Q: What does DFT-HSE06 give for the point defect Ba_Si in non-crystalline Si42.86N57.14 (remark: this method missed its lab check in oxides; a learned potential made the glass; only 2 of 6 sites gave a value)?
A: The standard deviation over sites of the vertical level above valence band (charge -1 to 0) is 1.12 eV.

Q: What does GW (G0W0 from r2SCAN) give for Lu4Sr3O9 (space group R32)?
A: The calculated least direct gap is 5.34 eV, the calculated band gap with spin-orbit coupling is 5.16 eV and the calculated least direct gap with spin-orbit coupling is 5.16 eV.

Task: estimate the r2SCAN + spin-orbit coupling result for Fe5ZnAl2 (space group I4/mmm).
Answer: magnetic anisotropy constant 0.53 MJ/m³, magnetic anisotropy energy 0.066 meV per magnetic atom, magnetic anisotropy field 0.95 T, magnetic hardness parameter 0.58 and bound on the energy product 394 kJ/m³

Task: estimate the DFT-r2SCAN result for the 193Ir Mössbauer spectrum of IrRh2Y4 (space group R-3m).
Answer: quadrupole splitting (Ir) -0.10 mm/s

Q: What does r2SCAN+rVV10 give for ordered CdTe0.75Se0.25 (space group Pmm2)?
A: The rms displacement along one axis at 298 K (Cd) is 0.160 Å, the rms displacement along one axis at 298 K (Te) is 0.139 Å and the rms displacement along one axis at 298 K (Se) is 0.135 Å.

Q: What does r2SCAN+rVV10 give for the 189Os Mössbauer spectrum of filled skutterudite Os4EuSb12?
A: The quadrupole coupling (Os) is 9.68 mm/s, the field gradient Vzz (Os) is 13.6 ×10²¹ V/m² and the field gradient's asymmetry (Os) is 0.00.

Q: What does r2SCAN with HSE06 band edges give for the point defect N_O in strontium tungsten oxide (space group P4/nbm) (growth conditions most conducive to defect formation) (remark: further charges may be stable)?
A: The formation energy with Fermi level at valence band top (charge +1) is 0.33 eV.

Q: What does DFT-r2SCAN give for Zn4CuCa2Si3 (space group P-4m2)?
A: The shear modulus is 35.6 GPa and the universal anisotropy index is 0.95.